crystal & system & theory & remark & vertical emission energy for recombination of a conduction band electron with the defect in charge state +1 [eV] & vertical excitation energy from the defect level to the CBM, initial charge state 0 [eV] \\
\hline
monoclinic HfO2 & As substitutional on O, O site with Hf coordination number 3 and average bond distance 2.08 Å, supercell moment 0 μB for charge +1, 1 μB for charge 0 & r²SCAN & it has rearranged away from the named sites; a lower electronic state was found; one charge is never the lowest (negative U); such energies were too low in their lab check & 0.16 & 3.37 \\